Simulation summary

| Crystal | Symmetry | Functional | Result |
|---|---|---|---|
| triclinic NaSn(C2O4)F·H2O | P-1, triclinic | r²SCAN+rVV10 | mean Bader basin volume (Na) 8.5 Å³; mean Bader basin volume (Sn) 24.9 Å³; mean Bader basin volume (H) 2.0 Å³; mean Bader basin volume (C) 4.8 Å³; mean Bader basin volume (O) 16.6 Å³; mean Bader basin volume (F) 14.2 Å³ |
| monoclinic Na2CeThTe4 | P2/m, monoclinic | r²SCAN+rVV10 | mean Bader basin volume (Na) 10.0 Å³; mean Bader basin volume (Ce) 23.2 Å³; mean Bader basin volume (Th) 25.2 Å³; mean Bader basin volume (Te) 48.2 Å³ |
| K3Ce2YO6 | C2/m | r²SCAN+U shifted to the HSE06 gap | refractive index at long wavelengths 1.82; electronic permittivity 3.33; refractive index at 589 nm 1.86; birefringence at long wavelengths 0.081; birefringence at 589 nm 0.085; Abbe number 25 |
| tetragonal Y2ScSnC | P4/mmm, tetragonal | r²SCAN | states at the Fermi level per eV per atom of its element (Y 4d) 0.66; states at the Fermi level per eV per atom of its element (Sc 3d) 0.85; states at the Fermi level per eV per atom of its element (Sn 5s) 0.003; states at the Fermi level per eV per atom of its element (Sn 5p) 0.016; states at the Fermi level per eV per atom of its element (C 2p) 0.038 |